Simulation summary

HSE06 hybrid DFT predicts that orthorhombic Au2Cu3NiGa2 in Amm2 (fixed Au2Cu3NiSn2 cell) has a N(E) within ~0.2 eV of E_F of 0.323 states/eV per atom.

SevenNet-l3i5 (machine-learned potential) predicts that NiCu5Al4 in P3m1 has a volume per atom of 13 Å3/atom.

DFT (PBEsol) gives tetragonal NpSi3 in P4/mmm (+1.6% biaxial strain parallel to (001)) a volume per atom of 16 Å3/atom.

r2SCAN meta-GGA gives tetragonal K2CdSiS4 in I-42m (remark: without LO-TO splitting) a highest phonon wavenumber at q = 0 (without LO–TO splitting) of 519 cm^-1.

DFT (PBEsol) predicts that cubic Ba4Ga6O12S in I-43m (fixed Sr4Ga6O12S cell) has a threshold energy for strong absorption (10 per micrometer) of 4.306 eV, a reflectivity at 589 nm of 10.15 %, a refractive index at a wavelength of 589 nm of 1.935, an imaginary part of the refractive index at 589 nm of 0.000, a refractive index at a wavelength of 193 nm of 1.915 and an imaginary part of the refractive index at 193 nm of 0.629.

r2SCAN meta-GGA predicts that monoclinic PtAuIn3 in P2/m has an E_f of -0.4 eV per atom.

DFT-LDA gives In2GaTeSe2 in Cm a CBM effective mass of 0.08 mₑ.

SCAN+rVV10 gives Ba3La3YO9 in R3 (remark: doubtful: it includes the strain energy of another functional's geometry) an E_f of -3.5 eV per atom.

optB88-vdW predicts that PdAg in P21/m (on the lattice of AuAg) has a N(E) within ~0.2 eV of E_F of 0.484 states/eV per atom and a mean Fermi velocity ⟨v_F⟩ of 5.540 10⁵ m/s.

PBE0 gives trigonal HfW2S8 in P-3m1 a calculated electronic band gap of 2.1 eV.

HSE06 hybrid DFT gives cubic BeCu3O4 in P-43m a calculated electronic band gap of 0.0 eV.

As measured, GaP (F-43m) has an electron mass of 0.25 m_e (n-type, cyclotron mass, B along [100], pulsed-field cyclotron resonance). PBEsol+D3 gives wurtzite GaP in P63mc (+3.38% shear strain between [1-100] and [11-20]) a CBM effective mass of 0.32 mₑ.

r2SCAN meta-GGA predicts that trigonal In6P3AsSb2 in P3m1 (+1% [0001] uniaxial strain) has a lattice parameter a of 4.340 Å, a lattice parameter c of 21.62 Å, a calculated density of 5.179 g/cc, a mean NN distance of 2.622 Å, a shortest P–neighbor distance in the first coordination shell of 2.560 Å and a largest P–ligand distance in the first coordination shell of 2.628 Å.

HSE12s gives Fe2S3N in C2/m (C2/m order with 50% unlike pairs) a N(E) within ~0.4 eV of E_F of 0.062 states/eV per atom.

r2SCANh gives cubic Zr4Au4AlGa3 in P-43m (+3% strain along [001], no Poisson relaxation) a threshold energy for strong absorption (10 per micrometer) of 1.428 eV, a reflectivity at 589 nm of 49.42 %, a refractive index at a wavelength of 589 nm of 5.405, an imaginary part of the refractive index at 589 nm of 1.312, a refractive index at a wavelength of 193 nm of 1.561 and an imaginary part of the refractive index at 193 nm of 1.993.

DFT (PBEsol) gives rhombohedral MnNi2Al4 in R-3m a lattice parameter a of 4.042 Å, a lattice parameter c of 19.51 Å, a calculated density of 5.057 g/cc and a mean NN distance of 2.433 Å.